First-principles data

HSEsol run on Ti3VO8 (space group C2/m) finished: largest atomic spin magnetic moment = 0.787 Bohr magnetons